Crystal  Case  Theory  Remark  Dopant or impurity segregation energy, bulk Ir substitutional site as zero (negative if trapped) [eV]
Ta at the Σ9 (221)[1-10] symmetric tilt grain boundary in fcc Ir  substituting on the most compressed Ir site, one solute atom per 0.89 nm²  r2SCAN meta-GGA  this method missed its lab check  0.18